{"formula": "orthorhombic HfZr2TiN4", "sg": "Pmm2", "xc": "DFT (PBEsol)", "lowest optical phonon at the zone centre (negative if imaginary) [cm⁻¹]": 165.6, "electron-phonon coupling constant λ": 0.348, "electrons' mean free path at 300 K [nm]": 8.993}